We ran DFT-r2SCAN on PdCu5Zn6 in Cmmm and found that its volume-normalised absorption cross-section of a small spherical particle in water over 400–700 nm is 29 μm²/μm³ and its volume-normalised absorption cross-section of a small spherical particle in water over 700–1350 nm is 0.60 μm²/μm³.
We ran DFT-r2SCAN on V2Pd6Au in C2/m and found that its stiffness coefficient c46 is 6.4 GPa.